Q: What does PBE0 give for monoclinic GdTaO4 (#13)?
A: The calculated largest energy gap near the Fermi level is 6.488 eV, the calculated ε(lowest unoccupied) − ε(highest occupied) is 6.488 eV and the maximum atom-resolved spin moment is 6.940 Bohr magnetons.

Q: What does DFT (PBEsol) give for iron on the ruthenium site in tetragonal Sc3RuAl2 (#123) (1 out of 4)?
A: The density of states N(E) averaged over approximately EF ± 0.4 eV is 0.418 states/eV per atom.